DFT results

When Os at the Ga position in wurtzite GaN (charge 0, spin 1/2, about Cs symmetry, nucleus: Ga with 4 N at 1.95 to 1.96 Å, 3.19 Å from the atom with the most spin, mean of 2 alike) is calculated with HSE06 hybrid DFT (remark: the isotropic part lacks core polarization), the isotropic ⁶⁹Ga hyperfine coupling a is 10.3 MHz and the axial ⁶⁹Ga hyperfine coupling b (A∥ = a + 2b) is -0.53 MHz.